With optPBE-vdW, we obtain for Mg substituting for Bi (site 1 of 2) in Bi3Se4 (space group R-3m) (1 in 12) a DOS within ~0.4 eV of E<sub>F</sub> of 0.370 states/eV per atom.
With r2SCAN+D3(BJ)+SOC, we obtain for Ge<sub>In</sub> in hexagonal CuIn (space group P6<sub>3</sub>/mmc, No. 194) (1-in-12 replacement) (remark: doubtful: the cells may differ in a second way, such as a distortion that only some of them made, so their differences needn't come from the stated change) a DOS within ~0.4 eV of E<sub>F</sub> of 0.304 states/eV per atom.